{"formula": "PbGe2Te3", "sg": "Cm", "xc": "vdW-DF3-opt1", "calculated bandgap energy [eV]": 0.57}
{"formula": "LuCuSe2", "sg": "R-3m", "xc": "PBEsol", "formation enthalpy [eV atom⁻¹]": -1.00}
{"formula": "BaSnF6 (barium hexafluorostannate)", "sg": "R-3m", "xc": "r²SCAN", "calculated density [g/cc]": 5.077, "mean nearest-neighbour distance [Å]": 2.074, "a-axis lattice constant [Å]": 7.518, "lattice parameter c [Å]": 7.418, "⟨d_NN⟩ (Sn site, 6-fold coordination) [Å]": 1.972}
{"formula": "Ba2LuAgO4", "sg": "P4/mmm", "case": "fixed Ba2ScAgO4 cell", "xc": "HSE06", "calculated smallest valence-to-conduction band gap at the same k-point [eV]": 2.933}
{"formula": "Sc2SiGeO7", "sg": "Cm", "xc": "MACE-MPA-0 (machine-learned potential)", "formation enthalpy [eV atom⁻¹]": -3.02}
{"formula": "ScHBrI", "sg": "R3m", "xc": "rVV10", "formation enthalpy [eV atom⁻¹]": -1.39}
{"formula": "ordered Mg0.25Cd0.25Zn0.5O", "sg": "P-42m", "xc": "r²SCAN+D4", "remark": "doubtful", "direction-averaged optical dielectric constant": 4.200, "mean long-wavelength refractive index": 2.049}
{"formula": "TiWGe4", "sg": "F222", "xc": "PBEsol", "average volume per atom [Å3/atom]": 15.2}
{"formula": "Pt2CoNi", "sg": "C2/m", "xc": "SevenNet-l3i5 (machine-learned potential)", "average volume per atom [Å3/atom]": 13.6}
{"formula": "Al2ZnSnN4", "sg": "Pm", "xc": "HSEsol", "calculated smallest valence-to-conduction band gap at the same k-point [eV]": 2.042}
{"formula": "NbPtMo2S8", "sg": "P-6m2", "xc": "BEEF-vdW", "mean density of states in a window of roughly ±0.4 eV centred on E_F [states/eV per atom]": 0.411}
{"formula": "Al3PSb2", "sg": "P3m1", "xc": "mTASK", "calculated bandgap energy [eV]": 1.75}
{"formula": "MgLaNi2P2", "sg": "P-3m1", "case": "under biaxial strain of -1.5% in the (11-20) plane, other dimensions fixed", "xc": "r²SCAN", "mean nearest-neighbour distance [Å]": 2.447, "shortest La nearest-neighbour distance [Å]": 3.004, "distance from La to its farthest first-shell neighbor [Å]": 3.461}
{"formula": "BiInS3", "sg": "Cmc21", "xc": "PBEsol+D3(BJ)", "average volume per atom [Å3/atom]": 25.1}
{"formula": "Ti3InC", "sg": "Cmmm", "case": "on the lattice of Ti3InN", "xc": "PBEsol", "resistivity ρ at 300 K [μΩ cm]": 44.1}
{"formula": "NbMoPtAl5", "sg": "Pmm2", "xc": "PBEsol", "K_0 [GPa]": 157}
{"formula": "ordered Fe3Al0.5Ga0.5Si2", "sg": "I4/mmm", "xc": "PET-OMat-S (machine-learned potential)", "average volume per atom [Å3/atom]": 10.9}
{"formula": "BSiAsN4", "sg": "R3", "xc": "PET-OMat-S (machine-learned potential)", "formation enthalpy [eV atom⁻¹]": -0.45}
{"formula": "Zn2Hg2SeTe3", "sg": "P3m1", "case": "-2.4% biaxial strain in the (10-10) plane", "xc": "r²SCAN", "calculated bandgap energy [eV]": 0.00}
{"formula": "Sr2TaNbF14", "sg": "Pm", "xc": "PBEsol", "longitudinal sound velocity v_l (polycrystalline) [km/s]": 4.240, "transverse acoustic velocity v_T in polycrystalline form [km/s]": 2.326, "Debye temperature derived from elastic moduli [K]": 327.6}
{"formula": "Zr3C2", "sg": "P-3m1", "case": "under biaxial strain of +1.5% in the (11-20) plane, other dimensions fixed", "xc": "r²SCAN", "mean nearest-neighbour distance [Å]": 2.293, "shortest C nearest-neighbour distance [Å]": 2.264, "distance from C to its farthest first-shell neighbor [Å]": 2.422}
{"formula": "LiCoNiGe", "sg": "F-43m", "xc": "PET-OMat-S (machine-learned potential)", "maximum zone-centre phonon frequency ω_max of the modelled cell [1/cm]": 472.1, "E_mix (ref. LiCo2Ge and LiNi2Ge, both Fm-3m) [meV atom⁻¹]": -5.068}
{"formula": "RhAl3", "sg": "Pm-3n", "xc": "HSE06", "formation enthalpy [eV atom⁻¹]": -0.75}
{"formula": "ZrRuCoGa", "sg": "F-43m", "xc": "HSE06", "formation enthalpy [eV atom⁻¹]": -0.57}
{"formula": "TiRh2Ge2", "sg": "I4/mmm", "case": "(001) in-plane biaxial strain of +2%", "xc": "HSE06", "average volume per atom [Å3/atom]": 16.1}
{"formula": "NbMnRuIr", "sg": "F-43m", "case": "(111) in-plane biaxial strain of -0.5%", "xc": "PBEsol", "magnetization M [μ_B/atom]": 1.18}
{"formula": "BaCaNi2Ru2Ge4", "sg": "C222", "xc": "optB88-vdW", "remark": "doubtful: it includes the strain energy of another functional's geometry", "formation enthalpy [eV atom⁻¹]": -0.46}
{"formula": "Sr2FeAuP2", "sg": "P-6m2", "xc": "PET-OMat-S (machine-learned potential)", "remark": "not the ground state", "C44 [GPa]": 28.93, "Poisson's ratio (Voigt–Reuss–Hill average)": 0.232, "longitudinal sound velocity v_l (polycrystalline) [km/s]": 3.986, "transverse acoustic velocity v_T in polycrystalline form [km/s]": 2.354, "Debye temperature derived from elastic moduli [K]": 274.5}
{"formula": "Ga2AsN", "sg": "P-4m2", "xc": "MS-B86bl", "E_mix (ref. GaAs and GaN, both F-43m) [meV atom⁻¹]": 330.5}
{"formula": "ordered Mg0.4Cd0.4Hg0.2Te", "sg": "R3m", "xc": "r²SCAN", "remark": "without LO-TO splitting", "top zone-centre optical mode [1/cm]": 272}
{"formula": "AlSc2In", "sg": "Cmcm", "xc": "PBEsol", "remark": "without LO-TO splitting", "top zone-centre optical mode [1/cm]": 298}
{"formula": "NiAs-type SnCu", "case": "(10-10) in-plane biaxial strain of +1.2%", "xc": "TM", "mean density of states in a window of roughly ±0.2 eV centred on E_F [states/eV per atom]": 0.328, "mean Fermi velocity ⟨v_F⟩ [10⁵ m/s]": 11.33, "energy relative to the unstrained structure [meV atom⁻¹]": -0.111, "average in-plane stress (tensile positive) [GPa]": 1.675}